a freestanding (001)-oriented tetragonal ZrO₂ (P42/nmc) thin film with a thickness of 6 cation layers (indices w.r.t. 3.6×3.6×5.2 Å cell, O swapped for 2 Cl on both sides, 1× per side per 26 Å²) was studied in r2SCAN+rVV10 (remark: not checked against measurements; the bare film is only metastable; it may have no barrier to the lower form; only metastable), where its reaction energy relative to the bare film per O replaced by 2 Cl, consuming HCl and releasing H₂O (negative if favorable) equals -0.510 eV and its ionisation energy change ΔIE from the bare film (bulk band-edge reference, two-face average) equals 1.30 eV.

P transport along the (101̄3)/[12̄10] symmetric tilt grain boundary in hexagonal close-packed Ru was studied in PBEsol (remark: the same calculation in r2SCAN missed its lab check), where its Em of the P–vacancy complex on Ru sites, ∥ [12̄10] equals 1.93 eV, its Em of the P–vacancy complex on Ru sites, ∥ [303̄2̄] equals 2.86 eV, its Em^[12̄10] (P interstitial/interstitialcy) equals 2.64 eV and its Em^[303̄2̄] (P interstitial/interstitialcy) equals 3.98 eV.